Calculated properties

Calculations on cubic TaTc2Sb (#225) (element: Sb) with PBEsol, harmonic yield a minimum PBEsol ω_opt at Γ (< 0 if imaginary) of 135 cm^-1, a highest zone-centre vibrational frequency in PBEsol neglecting LO–TO splitting of 234 cm^-1, a lowest phonon frequency at cell-doubling q-points (PBEsol, negative if imaginary) of 87 cm^-1, a largest imaginary phonon frequency from PBEsol (shown as negative, 0 if none) of 0 cm^-1, a maximum phonon frequency (PBEsol) of 255 cm^-1 and a mean vibrational frequency calculated with the PBEsol functional of 165 cm^-1.

With PBEsol, harmonic, we obtain for orthorhombic LaIrGe2 (#63) (element: Ge) a minimum PBEsol ω_opt at Γ (< 0 if imaginary) of 48 cm^-1, a highest zone-centre vibrational frequency in PBEsol neglecting LO–TO splitting of 250 cm^-1, a lowest phonon frequency at cell-doubling q-points (PBEsol, negative if imaginary) of 31 cm^-1, a largest imaginary phonon frequency from PBEsol (shown as negative, 0 if none) of 0 cm^-1, a maximum phonon frequency (PBEsol) of 251 cm^-1 and a mean vibrational frequency calculated with the PBEsol functional of 139 cm^-1.

With PBEsol, harmonic, we obtain for orthorhombic TaNbSn (#63) (element: Sn) a minimum PBEsol ω_opt at Γ (< 0 if imaginary) of 88 cm^-1, a highest zone-centre vibrational frequency in PBEsol neglecting LO–TO splitting of 216 cm^-1, a lowest phonon frequency at cell-doubling q-points (PBEsol, negative if imaginary) of 63 cm^-1, a largest imaginary phonon frequency from PBEsol (shown as negative, 0 if none) of 0 cm^-1, a maximum phonon frequency (PBEsol) of 222 cm^-1 and a mean vibrational frequency calculated with the PBEsol functional of 150 cm^-1.

Calculations on tetragonal AcRhIn5 (#123) (element: In) with PBEsol, harmonic yield a minimum PBEsol ω_opt at Γ (< 0 if imaginary) of 58 cm^-1, a highest zone-centre vibrational frequency in PBEsol neglecting LO–TO splitting of 173 cm^-1, a lowest phonon frequency at cell-doubling q-points (PBEsol, negative if imaginary) of 25 cm^-1, a largest imaginary phonon frequency from PBEsol (shown as negative, 0 if none) of 0 cm^-1, a maximum phonon frequency (PBEsol) of 176 cm^-1 and a mean vibrational frequency calculated with the PBEsol functional of 103 cm^-1.

With PBEsol, harmonic, we obtain for ScAuSi (P-6m2) (element: Au) a minimum PBEsol ω_opt at Γ (< 0 if imaginary) of 88 cm^-1, a highest zone-centre vibrational frequency in PBEsol neglecting LO–TO splitting of 330 cm^-1, a lowest phonon frequency at cell-doubling q-points (PBEsol, negative if imaginary) of 64 cm^-1, a largest imaginary phonon frequency from PBEsol (shown as negative, 0 if none) of 0 cm^-1, a maximum phonon frequency (PBEsol) of 381 cm^-1 and a mean vibrational frequency calculated with the PBEsol functional of 196 cm^-1.

Calculations on monoclinic SnO2 (stannic oxide) (#12) with PBEsol, harmonic yield a minimum PBEsol ω_opt at Γ (< 0 if imaginary) of 101 cm^-1, a highest zone-centre vibrational frequency in PBEsol neglecting LO–TO splitting of 730 cm^-1, a lowest phonon frequency at cell-doubling q-points (PBEsol, negative if imaginary) of 36 cm^-1, a largest imaginary phonon frequency from PBEsol (shown as negative, 0 if none) of 0 cm^-1, a maximum phonon frequency (PBEsol) of 730 cm^-1 and a mean vibrational frequency calculated with the PBEsol functional of 367 cm^-1. Experimentally, SnO2 (rutile, P42/mnm) has a highest zone-centre phonon of 776 cm⁻¹ (B2g Raman).

Calculations on rhombohedral AgBiS2 (silver bismuth disulfide) (#166) (element: Ag) with PBEsol, harmonic yield a minimum PBEsol ω_opt at Γ (< 0 if imaginary) of 69 cm^-1, a highest zone-centre vibrational frequency in PBEsol neglecting LO–TO splitting of 250 cm^-1, a lowest phonon frequency at cell-doubling q-points (PBEsol, negative if imaginary) of -30 cm^-1, a largest imaginary phonon frequency from PBEsol (shown as negative, 0 if none) of -30 cm^-1 and a maximum phonon frequency (PBEsol) of 250 cm^-1.

Calculations on Ra3Ba (P63/mmc) with PBEsol, harmonic yield a minimum PBEsol ω_opt at Γ (< 0 if imaginary) of 24 cm^-1, a highest zone-centre vibrational frequency in PBEsol neglecting LO–TO splitting of 66 cm^-1, a lowest phonon frequency at cell-doubling q-points (PBEsol, negative if imaginary) of 19 cm^-1, a largest imaginary phonon frequency from PBEsol (shown as negative, 0 if none) of 0 cm^-1, a maximum phonon frequency (PBEsol) of 68 cm^-1 and a mean vibrational frequency calculated with the PBEsol functional of 44 cm^-1.

With PBEsol, harmonic, we obtain for LaNi2 (I41/amd) a minimum PBEsol ω_opt at Γ (< 0 if imaginary) of 75 cm^-1, a highest zone-centre vibrational frequency in PBEsol neglecting LO–TO splitting of 258 cm^-1, a lowest phonon frequency at cell-doubling q-points (PBEsol, negative if imaginary) of 38 cm^-1, a largest imaginary phonon frequency from PBEsol (shown as negative, 0 if none) of 0 cm^-1, a maximum phonon frequency (PBEsol) of 258 cm^-1 and a mean vibrational frequency calculated with the PBEsol functional of 130 cm^-1.

Calculations on tetragonal Na11Te4F3 (#119) with PBEsol, harmonic yield a minimum PBEsol ω_opt at Γ (< 0 if imaginary) of 38 cm^-1, a highest zone-centre vibrational frequency in PBEsol neglecting LO–TO splitting of 286 cm^-1, a lowest phonon frequency at cell-doubling q-points (PBEsol, negative if imaginary) of 19 cm^-1, a largest imaginary phonon frequency from PBEsol (shown as negative, 0 if none) of 0 cm^-1, a maximum phonon frequency (PBEsol) of 287 cm^-1 and a mean vibrational frequency calculated with the PBEsol functional of 145 cm^-1.

With PBEsol, harmonic, we obtain for orthorhombic KLa2CuTeS3 (#63) (element: Cu) a minimum PBEsol ω_opt at Γ (< 0 if imaginary) of 31 cm^-1, a highest zone-centre vibrational frequency in PBEsol neglecting LO–TO splitting of 327 cm^-1, a lowest phonon frequency at cell-doubling q-points (PBEsol, negative if imaginary) of 21 cm^-1, a largest imaginary phonon frequency from PBEsol (shown as negative, 0 if none) of 0 cm^-1, a maximum phonon frequency (PBEsol) of 334 cm^-1 and a mean vibrational frequency calculated with the PBEsol functional of 143 cm^-1.

With PBEsol, harmonic, we obtain for tetragonal Mo5Re3 (#115) a minimum PBEsol ω_opt at Γ (< 0 if imaginary) of 96 cm^-1, a highest zone-centre vibrational frequency in PBEsol neglecting LO–TO splitting of 274 cm^-1, a lowest phonon frequency at cell-doubling q-points (PBEsol, negative if imaginary) of 73 cm^-1, a largest imaginary phonon frequency from PBEsol (shown as negative, 0 if none) of 0 cm^-1, a maximum phonon frequency (PBEsol) of 283 cm^-1 and a mean vibrational frequency calculated with the PBEsol functional of 160 cm^-1.